r2SCAN predicts that Br-doped CdTe (F-43m, 4.5×10²⁰ cm⁻³, 3.12% of Te sites substituted) (periodic array of neutral dopants, at the undoped r2SCAN+rVV10 lattice, no spin-orbit coupling) (remark: the same calculation in HSE06 missed its lab check; the sampled k-points may miss some valleys) has an optical effective mass of the electrons of 0.374 m_e and a unscreened plasma energy of 1.29 eV. LAK on r²SCAN geometries gives Br-doped ZnTe (F-43m, 2.8×10²⁰ cm⁻³, 1.56% of Te sites substituted) (periodic array of neutral dopants, at the undoped r2SCAN+rVV10 lattice, no spin-orbit coupling) (remark: the same calculation in HSE06 missed its lab check; the sampled k-points may miss some valleys) an optical effective mass of the electrons of 0.238 m_e and a unscreened plasma energy of 1.27 eV.